Formula	Space group	System	Functional	Remark	Electron affinity [eV]	experiment
ordered GeS0.5Se0.5	P2_1/m	2D sheet, layer count 1	rev-vdW-DF2	-	3.48	-
Al3PAs2(11-20) surface	P3m1	5.9 Å thick	GGA-PBE	-	5.22	-
ordered WSe0.25S1.75	R3m	2D sheet, 2 monolayers	PBE+D3(BJ)	doubtful	4.02	-
ordered Zr0.5Ti0.5O2(100) surface	Pmma	7.8 Å thick	LDA	-	4.64	-
Ba2Si(111) surface	Fm-3m	18.5 Å thick	r²SCAN	-	1.58	-
ordered Ga0.5Al0.5P(11-20) surface	P3m1	3.9 Å thick	r²SCAN	-	3.72	-
alpha-quartz SiO2	P3221	(0001) surface, 9.1 Å film	PBE+D3	-	4.60	SiO2 (phase not stated): electron affinity 0.9 eV
BiSbTe3	-	2D sheet, in-plane strain ε_xx = ε_yy = +3%	GGA-PBEsol	-	4.73	-
ordered GaAs0.5Sb0.5	-	(11-20)-oriented slab, ≈8-Å-thick layer, film plane {110} in the underlying cubic frame, outermost As exchanged for N	HSEsol	-	4.29	-
GaAl2N2As(100) surface	P2_1	5.2 Å thick	GGA-PBE	-	4.07	-
chalcopyrite CuGaS2(110) surface	-	5.7 Å thick	revPBE	-	4.31	-
Ga3Al2As3Sb2	R3m	(11-20) surface, 6.2 Å film	GGA-PBEsol	-	4.92	-
A-type Lu2O3(0001) surface	P-3m1	5.7 Å thick	WC	-	3.05	Lu2O3 (Ia-3): electron affinity 2 eV
ordered MgS0.5Se0.5(11-20) surface	R3m	8.3 Å thick	PBEsol+D3(BJ)	-	3.26	-
ordered Mg0.5Cd0.5S(110) surface	P4/mmm	15.9 Å thick	r²SCAN	-	4.22	-
ordered MoSe0.5S1.5	Cm	2D sheet, 2 monolayers	PBE0@PBE	doubtful	3.16	-
LiAg3Cl4	C2/m	(100) surface, 19.1 Å film	MS2	-	4.25	-
cerussite (PbCO3)	-	(010) surface, 7.9 Å thick	GGA-PBE	-	3.20	-
YScInN3(010) surface	Imm2	9.4 Å thick	LDA	-	3.05	-
GeAsSe	-	substitutional aluminum impurity at the germanium site (AlGe) (site 2 of 2) in a sheet, 1 of 8 replaced	HSE03	-	5.81	-
AsSbCl3I3	-	2D sheet	PBE0@PBE	doubtful	3.30	-
γ-GaSe	R3m	2D sheet, 3 monolayers	r²SCAN+D4	-	3.75	GaSe (phase not stated): electron affinity 3.35 eV
MgSiO3(100) surface	C2/m	12.6 Å thick	HSE06@PBE	-	2.78	-
Mg3Cd2O5	Immm	(010) surface, 6.7 Å film	r²SCAN+D3(BJ)-ATM	-	3.01	-